Calculated properties

With binary-encounter-Bethe (BEB) theory on G0W0 levels//ωB97X-D3(BJ), we obtain for gaseous AsFCl (name: chlorofluoroarsenic) (remark: not checked against measurements) an incident electron energy at maximum ionization cross section of 75 eV.

With binary-encounter-Bethe (BEB) theory on G0W0 levels//ωB97X-D3(BJ), we obtain for gaseous Sn(hmds)(OH) (name: (bis(trimethylsilyl)amido)(hydroxo)tin) (remark: not checked against measurements) an incident electron energy at maximum ionization cross section of 68 eV.

With binary-encounter-Bethe (BEB) theory on G0W0 levels//ωB97X-D3(BJ), we obtain for gaseous GeCl3(OPh) (name: trichloro(phenoxy)germane) (remark: not checked against measurements) an incident electron energy at maximum ionization cross section of 72 eV.

With binary-encounter-Bethe (BEB) theory on G0W0 levels//ωB97X-D3(BJ), we obtain for gaseous [LiBr]2 (name: lithium bromide dimer) (remark: not checked against measurements) an incident electron energy at maximum ionization cross section of 54 eV.

Calculations on gaseous MgCp(SMe) (name: (cyclopentadienyl)(methanethiolato)magnesium) with binary-encounter-Bethe (BEB) theory on G0W0 levels//ωB97X-D3(BJ) (remark: not checked against measurements) yield an incident electron energy at maximum ionization cross section of 65 eV.

Calculations on gaseous SiF3(O2CH) (name: trifluoro(formato)silane) with binary-encounter-Bethe (BEB) theory on G0W0 levels//ωB97X-D3(BJ) (remark: not checked against measurements) yield an incident electron energy at maximum ionization cross section of 108 eV.

Calculations on gaseous BBr3(NHMe2) (name: tribromo(dimethylamine)boron) with binary-encounter-Bethe (BEB) theory on Hartree-Fock orbitals with an ωB97M-V threshold (remark: not checked against measurements) yield an incident electron energy at maximum ionization cross section of 67 eV.